{"compound": "clean ruthenium (0001) surface", "system": "reaction SiH3(NiPr2) → SiH3* + NiPr2* (SiH3(NiPr2) = (diisopropylamino)silane), 1.01 nm² supercell", "method": "r²SCAN+rVV10", "remark": "not checked against measurements", "adsorbed-product state energy with respect to the isolated reactants [eV]": -4.01}
{"compound": "surface reaction SiH3(ads) → SiH2(ads) + H(ads) on C49-TiSi2(021) with Si termination (lattice parameters a < c < b)", "method": "harmonic transition-state theory on r²SCAN+rVV10//rev-vdW-DF2", "remark": "the same calculation in rev-vdW-DF2 missed its lab check on barriers", "log10(k_f/s⁻¹) at 200 °C": 7.0, "log10(k_f/s⁻¹) at 300 °C": 8.1, "log10(k_f/s⁻¹) at 400 °C": 8.9, "log10 of the reverse rate coefficient in s⁻¹ per surface site at 300 °C, for unit coverages of the reacting species": 6.5}
{"compound": "gaseous SiH2(PMe3)", "system": "name: dihydrido(trimethylphosphine)silicon", "method": "ωB97M-V without VV10//ωB97X-D3(BJ)", "permanent electric dipole moment [D]": 5.28}
{"compound": "clean MgO(100)", "system": "O atom (bonded to H and C) of intact adsorbed acetic acid, adsorbed at a surface density of 0.71 × 10¹⁴ per cm²", "method": "r²SCAN ΔSCF on r²SCAN+rVV10 geometries", "remark": "not checked against measurements; at best metastable, as a reacted form is lower; less sure, as electrons probably drifted into a level that the hole pulls down", "ΔBE(O 1s) vs. O bonded to H and C in AcOH(g) [eV]": -0.14, "final-state (screening) part of the O 1s shift (relative to O bonded to H and C in gaseous AcOH) [eV]": -1.08}
{"compound": "reaction 12 Al(CH3)2Cl(g) + ScBr3(g) → Al3Sc(s) + 6 Al(CH3)Cl2(g) + 3 AlBr(g) + 18 CH3(g)", "method": "RPBE//rev-vdW-DF2", "remark": "this method missed its lab check, putting depositions too far uphill", "E_elec(products) − E_elec(reactants) [eV]": 34.79, "reaction free energy at 200 °C with each gas at 1 bar [eV]": 24.62, "reaction free energy at 300 °C with each gas at 1 bar [eV]": 22.85, "reaction free energy at 400 °C with each gas at 1 bar [eV]": 21.09}
{"compound": "gas-phase reaction Hdmap → CH3NCH2CH(CH3)OH + CH3", "system": "Hdmap: 1-dimethylamino-2-propanol", "method": "a collision-limit estimate on ωB97M-V//PBE0-D3(BJ) with Lindemann falloff", "remark": "not checked against measurements", "log k upper limit (base 10, k in s⁻¹) at 300 °C and 100 Pa N2": -10.0}
{"compound": "H/Si(100)-(2×1) at one H per dimer atom", "system": "dicarbonyl(cyclopentadienyl)(ethyl)ruthenium adsorbed, 1.18 nm² supercell", "method": "transition-state theory on ωB97M-V//r²SCAN+rVV10", "remark": "not checked against measurements", "lg(k_des/s⁻¹), molecular desorption, T = 150 °C": 11.3, "lg(k_des/s⁻¹), molecular desorption, T = 250 °C": 12.5}
{"compound": "SrTl", "space_group": "Pm-3m", "system": "geometry optimized at the r²SCAN level", "method": "r²SCAN + SOC", "ρ₀λ product (constant mean free path approximation) [×10⁻¹⁶ Ω m²]": 15.1}
{"compound": "gaseous Te(OH)(OMe)", "system": "name: hydroxo(methoxo)tellurium", "method": "binary-encounter-Bethe (BEB) theory on Hartree-Fock orbitals with an ωB97M-V threshold", "remark": "not checked against measurements", "peak total electron-impact ionisation cross-section [Å²]": 10.5, "energy of the electron-impact ionisation cross-section maximum [eV]": 76}
{"compound": "hydroxylated monoclinic HfO2(-111), with 2.3 terminal OH and 2.3 bridging OH per nm²", "system": "Hf atom (in C2H7HfNO; bonded to O and N, and to 3 O of the surface) of the adsorbed product of the step (O)2Hf(NMe2)2* + H2O → (O)2Hf(NMe2)(OH)* + HNMe2 (earlier: Hf(NMe2)4 binds at O-H and loses NMe2 as HNMe2, then the grafted group loses NMe2 as HNMe2 to another O-H), coverage 0.76 per nm²", "method": "HSE06 ΔSCF on r²SCAN+rVV10 geometries", "remark": "its lab check passed, but had no case like this; its calibration, in a metal, may not carry over; the product may have lower forms; less sure for a transition metal in a compound", "Hf 4f7/2 core-level binding energy (CLBE, from the surface's pre-adsorption vacuum level, aligned to one measured peak) [eV]": 20.94}
{"compound": "β-silicon nitride", "system": "Pt atom occupying a Si lattice site (Pt_Si), total magnetic moment 1 μB for q = +1 and 0 μB for q = 0", "method": "DFT-HSE06", "remark": "such values missed their lab check", "energy released on relaxing charge state +1 from the equilibrium geometry of charge state 0 to its own [eV]": 0.58, "dimensionless Huang–Rhys coupling constant S for the defect relaxing in charge state +1 from its charge 0 geometry": 12, "1D effective phonon energy ħΩ, charge +1, +1/0 CCD [meV]": 37, "energy released on relaxing charge state 0 from the equilibrium geometry of charge state +1 to its own [eV]": 0.62, "dimensionless Huang–Rhys coupling constant S for the defect relaxing in charge state 0 from its charge +1 geometry": 12, "1D effective phonon energy ħΩ, charge 0, +1/0 CCD [meV]": 40}
{"compound": "beta-silicon carbide", "system": "Na atom occupying a Si lattice site (Na_Si)", "method": "r²SCAN with HSE06 band edges", "(1-/0) defect level above the top of the valence band [eV]": 1.81, "(1-/0) defect level below the bottom of the conduction band [eV]": 0.42}
{"compound": "reaction YFCl2(g) + e⁻ → YFCl(g) + Cl⁻(g)", "method": "ωB97M-V//ωB97X-D3(BJ)", "remark": "not checked against measurements", "0 K thermochemical threshold energy [eV]": 1.75}
{"compound": "the aqueous conversion of [VO2F2(OH)]²⁻ (trigonal bipyramidal, singlet) to [VO2F2(OH)]²⁻ (square pyramidal, singlet)", "method": "ωB97M-V/SMD//B3LYP-D4 with 12 explicit outer waters and a learned potential's vibrations", "remark": "not checked against measurements; unsure by about 10 kJ/mol", "standard Gibbs free energy change at 25 °C [kJ/mol]": 14.0}
{"compound": "an isolated pair of neutral Mg and Cs atoms", "system": "lowest electronic state found, head-on collision, by centre-of-mass energy", "method": "scalar-relativistic r²SCAN", "remark": "not checked against measurements", "minimum approach distance at an energy of 1 eV [Å]": 2.772, "minimum approach distance at an energy of 3 eV [Å]": 2.293, "minimum approach distance at an energy of 10 eV [Å]": 1.820, "minimum approach distance at an energy of 30 eV [Å]": 1.449, "minimum approach distance at an energy of 100 eV [Å]": 1.063, "minimum approach distance at an energy of 300 eV [Å]": 0.789}
{"compound": "ZnTe (zinc telluride)", "system": "Si atom occupying a Zn lattice site (Si_Zn), Δμ_i = 0 for all elements, relative to the elemental phases", "method": "r²SCAN+rVV10 with HSE06 band edges", "remark": "not checked against measurements", "formation energy (E_F = E_g/2) [eV]": 2.78, "favoured charge state with the Fermi energy at the middle of the band gap [e]": 0.00}
{"compound": "the gas-phase dissociative ionization e⁻ + SiFClBr → SiClBr + F⁺ + 2 e⁻", "method": "ωB97M-V//ωB97X-D3(BJ)", "remark": "not checked against measurements", "0 K thermochemical threshold energy [eV]": 21.92}
{"compound": "SiBrCl2 adsorbed on Si-terminated Mo5Si3(110)", "method": "rev-vdW-DF2", "Bader net charge Q_ads [e]": -0.41, "adsorption-induced work function shift Δφ for a surface area of 1.01 nm² per adsorbate [eV]": 0.36, "top harmonic vibrational frequency of the adsorbed species [1/cm]": 482}
{"compound": "MoN", "space_group": "Pnma", "system": "neutral Mo vacancy", "method": "optB86b-vdW on r²SCAN geometries", "remark": "not checked against measurements; the perfect host can distort, which makes this less sure", "defect formation energy with the Mo chemical potential set to bulk Mo [eV]": 1.07}
{"compound": "wurtzite ZnO with 25% Ca on the cation sublattice", "system": "stress-free, Zn36Ca12O48 SQS supercell, one configuration", "method": "DFT (LDA)", "remark": "not checked against measurements", "ε_11^S (static, ⊥ c)": 8.59, "static k value along c at fixed strain": 10.50}
{"compound": "amorphous In-Zn oxide (In:Zn = 1:1)", "system": "H atom (of a hydroxyl; nearest O at 0.990 and 1.66 Å; its O has Zn at 2.02 Å (which has 4 O), In at 2.21 Å (6 O), Zn at 2.27 Å (5 O)) at interstitial H (charge +1; as a hydroxyl; nearest metals Zn at 2.4 Å, In at 2.5 Å, Zn at 2.6 Å, In at 2.6 Å and In at 2.7 Å)", "method": "DFT-r2SCAN", "remark": "such values missed their lab check, which had only other elements; a learned potential made the glass", "²H C_Q [MHz]": 0.214, "quadrupolar asymmetry parameter η_Q": 0.08}
{"compound": "amorphous In-Ga-Zn-O (In:Ga:Zn = 4:1:1)", "system": "O atom (bonded to 2 In and 1 Zn; 3.07 Å from the defect) at an O vacancy holding one H (charge -1; as H on metal; the missing O was bonded to 4 In; nearest metals Ga at 1.7 Å, In at 1.7 Å, In at 1.8 Å, In at 3.2 Å and Zn at 3.6 Å)", "method": "DFT-r2SCAN", "remark": "such values missed their lab check; a learned potential made the glass; it may ionize in a larger cell; metals trap two of the electrons, and in HSE06 such forms are almost never as stable as charge +1", "¹⁷O C_Q [MHz]": 4.85, "quadrupolar asymmetry parameter η_Q": 0.32}
{"compound": "Mg/Nb co-substituted wurtzite GaN with cation-site fractions of 4.17% Mg and 2.08% Nb", "system": "stress-free, Ga45Mg2NbN48 SQS supercell, one configuration", "method": "r²SCAN+rVV10", "remark": "this method missed its lab check", "ε_∞,⊥": 5.46, "ε_∞,∥": 5.65}
{"compound": "an isolated pair of neutral Mn and Nb atoms", "system": "lowest electronic state found, relative to the separate atoms", "method": "scalar-relativistic CCSD(T)", "remark": "not checked against measurements", "E_int at R = 0.8 Å [eV]": 289.6, "E_int at R = 0.9 Å [eV]": 163.3, "E_int at R = 1 Å [eV]": 93.66, "E_int at R = 1.8 Å [eV]": -1.248}